With r2SCAN meta-GGA, we obtain for Lu2Pb2O5 (P4/mmm) (same cell size and shape as Ba2Lu2O5) a calculated band gap of 0.88 eV. With HSE06 hybrid DFT, we obtain for ZrLa2CaO6 (R3) a calculated band gap of 6.02 eV. With HSE12s, we obtain for a sheet of TiWSeS3 a calculated band gap of 0.00 eV. Calculations on KTlO (C2/m) (-3.6% uniaxial strain along [010]) with GW (G0W0@HSE06) yield a calculated band gap of 2.38 eV.